MgBaGe (P4/nmm, tetragonal) / r2SCAN+rVV10, with independent particles / film k at 193 nm 1.86 / film refractive index at 193 nm 0.79
barium zincate (BaZnO2) (P3121, trigonal) / r2SCAN+rVV10 / calculated band gap 2.82 eV
SrCdSnSe4 (Ama2) / HSE06 hybrid DFT / assured DOS mass md* for holes from HSE06 0.97 m_0
Pt6UEr(100) slab (P4/mmm, tetragonal) / r2SCAN+rVV10 / γ_surf 2.27 J/m²
TlSc3N (Pm-3m, cubic), start: PBEsol / G₀W₀@PBEsol / PBEsol+G0W0 quasiparticle lifetime of electrons 2 eV above the Fermi level 3.0 fs / inelastic mean free path λ for electrons at 2 eV from one-shot GW with a PBEsol starting point 0.8 nm / τh at 2 eV (G₀W₀, PBEsol starting point) 5.8 fs / inelastic mean free path λh for holes at 2 eV from one-shot GW with a PBEsol starting point 1.9 nm / inelastic mean free path λ for electrons at 5 eV from one-shot GW with a PBEsol starting point 0.3 nm
CdBe4Te5 (I-4), temperature: 900, bands: hse06, carriers: electrons, doping: 19 / derived from AMSET without the carriers' screening of phonons (r2SCAN's bands fitted to HSE06's, with spin-orbit coupling), and from the phonons' Boltzmann equation (r2SCAN+rVV10) / figure of merit zT at 900 K and optimal electron doping, with κl scaled from its 300 K value 0.536
In2SrP2(20-21) slab (P63/mmc, hexagonal) / r2SCAN meta-GGA (remark: may be polar) / γ_surf 0.81 J/m²
AgTlS (Pnma, orthorhombic) / r2SCAN meta-GGA / net magnetic moment μ 0.00 Bohr magnetons per atom